[PBEsol] CuAl2 [I4/mcm], random distribution of Zr on the Al sublattice, c = 11.9/100 per lattice site, or 18% relative to Al sites only (remark: many defects may have changed form on relaxing): root-mean-square displacement of atoms from their ideal lattice positions = 0.32 Å, ε_max, largest principal strain against the volume-matched perfect crystal, in any cell, ±2 pp = 2.3 %